Within transition-state theory on r²SCAN-D4//PBE0-D3(BJ), the gas-phase reaction GaMe2(OiPr) + H2O → GaMe2(OH) + iPrOH (remark: not checked against measurements; the saddle lies below the separated products; the reactants first form a complex; the barrier from the reactants' complex may be much higher; at the collision or kT/h limit) is found to have a log10 of the rate per molecule in s⁻¹ under 100 Pa of the co-reactant (200 °C) of 7.0.